DFT results

Ga3As2Sb in Cm | DFT-PBEsol | frequency of the lowest Γ-point optical mode (negative values denote imaginary frequencies): 46.63 1/cm
Fr2Ga2As2O in C2/m | r2SCAN+D3(BJ) | frequency of the lowest Γ-point optical mode (negative values denote imaginary frequencies): 39.69 1/cm
YAgS2 in P2_12_12_1 | PET-OMat-S (machine-learned potential) (remark: without LO-TO splitting) | highest optical phonon frequency at Γ: 319 1/cm
SrSn2Ge2 in P-3m1 | hybrid DFT (HSE06) | theoretical Eg: 0.00 eV
YRhSi in P4/nmm | DFT (r2SCAN) | length of lattice vector a: 4.056 Å | unit-cell parameter c: 6.843 Å | density ρ: 6.488 g/cm3 | mean nearest-neighbor separation: 2.633 Å | mean Si–neighbor distance (4 nearest neighbors): 2.451 Å
zinc blende beryllium selenide in F-43m, (001)-plane biaxial strain: +3%, cell clamped out of plane | DD-r2SCANH | theoretical Eg: 3.90 eV [experiment: unstrained BeSe (F-43m): band gap = 4.2 eV]
Au2MnZrSe4 in Fmm2 | DFT-PBEsol | average electron effective mass: 0.26 m0
NaTiPoTe in R-3m | hybrid DFT (HSE06) | magnetic moment per atom: 0.25 μ_B/atom